First-principles data

CeCrF₆ [Fm3̄m, no. 225] | r2SCAN+U | ρ_calc: 3.41 g cm⁻³ | E_hull (compound itself excluded from the hull): 66 meV per atom
Sc4GeS3 [C2/m] | r2SCAN+rVV10 | ρ_calc: 3.93 g cm⁻³ | E_hull (compound itself excluded from the hull): 12 meV per atom | atomization energy per atom: 5.64 eV per atom | DOS at EF: 0.35 per eV per atom
Pt₂Cu [P3̄m1, no. 164] | DFT (r2SCAN) | ρ_calc: 17.70 g cm⁻³ | E_hull (compound itself excluded from the hull): 33 meV per atom | atomization energy per atom: 5.19 eV per atom | DOS at EF: 0.98 per eV per atom
Fe₃CoAl [Cm, no. 8] | DFT (r2SCAN) | ρ_calc: 7.09 g cm⁻³ | E_hull (compound itself excluded from the hull): 53 meV per atom | atomization energy per atom: 4.65 eV per atom | DOS at EF: 0.52 per eV per atom